DFT results

Crystal & Symmetry & Functional & Conduction-band-edge spin splitting calculated with HSE06 [meV] & E_g (HSE06+SOC) [eV] & Spin splitting at the top of the valence band with the HSE06 hybrid functional [meV] & HSE06 linear spin-splitting constant α_VBM [eV Å] & HSE06 linear spin-splitting constant α_CBM [eV Å] & HSE06 lowest direct band gap minus fundamental band gap, both including spin–orbit coupling [eV] & lab value \\
\hline
wurtzite GaN & P63mc & HSE06 with spin-orbit coupling & 0.000 & 3.24 & 0.000 & 0.00 & 0.01 & 0.00 & band gap 3.39 eV (2H, direct) \\